Compound	Space group	System	Method	Defect formation energy (DFE) with EF at the center of the band gap, under defect-favoring growth conditions [eV]
rhombohedral Ga7Te10	No. 155	Sb-for-Te substitution (Sb_{Te})	the study of a defect (r²SCAN+rVV10, against HSE06's band edges)	0.70
rhombohedral NiSi64	No. 166	Co-for-Si substitution (Co_{Si})	the study of a defect (r²SCAN, against HSE06's band edges)	2.67
C6O2F4	P21/c	N on F's site	the study of a defect (r²SCAN+rVV10, against HSE06's band edges)	2.87
Au2(SeO3)2(SeO4)	Cmc21	As on Se's site	the study of a defect (r²SCAN+rVV10, against HSE06's band edges)	1.65